DFT results

Formula & Space group & System & Functional & Remark & Surface energy [J/m2] \\
\hline
cubic ZnTa$_{2}$N$_{4}$ & Fd$\bar{3}$m, #227 & (100) facet & r2SCAN meta-GGA & may be polar & 1.62 \\
monoclinic GdIn$_{23}$As$_{8}$Se$_{24}$ & Cm, #8 & (001) facet & r²SCAN+rVV10 & may be polar & 0.52 \\
hexagonal NaNbS$_{2}$ & P6$_{3}$/mmc, #194 & (0001) facet & r2SCAN meta-GGA & - & 0.76 \\
tetragonal MgIn$_{2}$SnN$_{4}$ & I$\bar{4}$, #82 & (100) facet & r²SCAN+rVV10 & - & 1.42 \\
rhombohedral LiSbS$_{2}$ & R$\bar{3}$, #148 & (10$\bar{1}$1) facet & r²SCAN+D4 & - & 0.29 \\
tetragonal ZnGa$_{2}$GeAs$_{4}$ & I$\bar{4}$, #82 & (121) facet & r2SCAN meta-GGA & - & 0.74 \\
monoclinic NaCuS$_{2}$ & C2/m, #12 & (10$\bar{1}$) facet & r2SCAN meta-GGA & - & 0.22 \\
delta′-SrSiO$_{3}$ & P2$_{1}$/c, #14 & (100) facet & r2SCAN meta-GGA & - & 0.85 \\
Ag3Ge2Si3P6 & I-43m & (110) surface & r2SCAN meta-GGA & perhaps lowered by a distortion & 1.08 \\
Pb13TcS14 & R-3 & (10-11) surface & r²SCAN+rVV10 & - & 0.44 \\
orthorhombic HfNiP & Pnma, #62 & (001) facet, spin polarization neglected & r2SCAN meta-GGA & - & 1.90 \\
BaLaSiO3N & P212121 & (100) surface & r2SCAN meta-GGA & - & 1.04 \\
rhombohedral TlMg$_{7}$Zn$_{6}$Te$_{7}$Se$_{7}$ & R3, #146 & (11$\bar{2}$0) facet & r2SCAN meta-GGA & - & 0.50 \\
tetragonal LiInHf$_{2}$S$_{6}$ & I4$_{1}$/amd, #141 & (101) facet & r²SCAN+rVV10 & may be polar & 0.80 \\
cubic ordered Sn$_{0.125}$Ge$_{0.875}$ & P$\bar{4}$3m, #215 & (210) facet & r²SCAN+rVV10 & - & 1.14 \\
orthorhombic TaMo$_{2}$Te$_{5}$I & Pmmn, #59 & (010) facet & r²SCAN+rVV10 & - & 0.19 \\
tetragonal ZrGeSi & I4$_{1}$/amd, #141 & (001) facet & r2SCAN meta-GGA & - & 1.81 \\
Ge3Te2O12 & R-3 & (0001) surface & r2SCAN meta-GGA & - & 1.02 \\
rhombohedral Ag$_{8}$Ru$_{8}$O$_{27}$ & R3m, #160 & (10$\bar{1}$1) facet & r2SCAN meta-GGA & - & 0.96 \\
Y3Pt4Al7 & C2/m & (20-1) surface & r2SCAN meta-GGA & - & 1.51 \\
rhombohedral CoZr$_{16}$Br$_{31}$ & R3m, #160 & (11$\bar{2}$0) facet & r²SCAN+rVV10 & perhaps lowered by a distortion & 0.83 \\
rhombohedral Ca$_{3}$Ta$_{4}$O$_{12}$F$_{2}$ & R$\bar{3}$m, #166 & (12$\bar{3}$2) facet & r2SCAN meta-GGA & - & 1.29 \\
orthorhombic W$_{2}$Mo$_{2}$C$_{3}$ & Pmn2$_{1}$, #31 & (001) facet & r2SCAN meta-GGA & - & 3.26 \\
orthorhombic BaMg$_{2}$O$_{3}$ & Immm, #71 & (010) facet & r2SCAN meta-GGA & - & 1.02 \\
monoclinic Cu$_{4}$Si$_{4}$As$_{4}$SeS$_{3}$ & Pm, #6 & (100) facet & r2SCAN meta-GGA & - & 0.37 \\
SrCaSeS & R3m & (11-20) surface & r²SCAN+rVV10 & - & 1.01 \\
ThCr2Si2-type SrCo$_{2}$Si$_{2}$ & I4/mmm, #139 & (105) facet, spin polarization neglected & r2SCAN meta-GGA & - & 1.40 \\
tetragonal CoAg$_{6}$Al$_{2}$ & I4/mmm, #139 & (109) facet & r2SCAN meta-GGA & - & 1.17 \\
orthorhombic ordered Ga$_{0.5}$Al$_{0.5}$Sb & Pmn2$_{1}$, #31 & (100) facet & r²SCAN+rVV10 & - & 0.73 \\
hexagonal NaLuPt$_{6}$Au$_{2}$B$_{2}$ & P6/mmm, #191 & (10$\bar{1}$0) facet & r2SCAN meta-GGA & - & 1.44 \\
hexagonal Mo$_{2}$ZnN & P6$_{3}$/mmc, #194 & (21$\bar{3}$0) facet & DFT (PBEsol) & - & 2.15 \\
dolomite-type MgSn(BO$_{3}$)$_{2}$ & - & (10$\bar{1}$7) facet & r2SCAN meta-GGA & - & 1.14 \\